[ωB97M-V//ωB97X-D3(BJ)] gas-phase oxidative addition of H2 to IrH(CO)3 to form IrH3(CO)3: Eckart transmission coefficient for the highest-energy transition state at 100 °C = 1, Eckart transmission coefficient for the highest-energy transition state at 200 °C = 1, Eckart transmission coefficient for the highest-energy transition state at 300 °C = 1, Eckart transmission coefficient for the highest-energy transition state at 400 °C = 1
[ωB97M-V//ωB97X-D3(BJ)] gas-phase oxidative addition of CH3OH to Co(CO)2(NO) to form CoH(CH3O)(CO)2(NO) (remark: spin-contaminated): Eckart transmission coefficient for the highest-energy transition state at 100 °C = 1.6, Eckart transmission coefficient for the highest-energy transition state at 200 °C = 1.4, Eckart transmission coefficient for the highest-energy transition state at 300 °C = 1.2, Eckart transmission coefficient for the highest-energy transition state at 400 °C = 1.2